Calculations on TiCo2IrSi5 (P3m1) with PET-OMat-S (machine-learned potential) yield a modulus of rigidity (Hill average) of 50.60 GPa, a Young's modulus (Voigt–Reuss–Hill average) of 138.0 GPa, an elastic modulus C11 of 224.1 GPa, an elastic modulus C12 of 126.4 GPa, an elastic modulus C13 of 144.5 GPa and an elastic modulus C33 of 240.6 GPa.

With OFR2, we obtain for tetragonal HfAg3 (P4/nmm) (cell parameters taken from TiAg3) a density of states N(E) averaged over approximately EF ± 0.2 eV of 0.403 states/eV per atom.